When the point defect V_Au^{0} in AuSb2GaTe5 (P3m1) (vs. pure elements, 36 atoms/cell) is calculated with PET-OMat-S (machine-learned potential) (remark: doubtful: it includes the strain energy of another functional's geometry), the formation energy E_f is 0.27 eV.
We ran r²SCAN on a (001)-oriented cubic CsO4Cl surface (F-43m) (16.2 Å thick film) and found that its E_vac − E_VBM is 7.43 eV.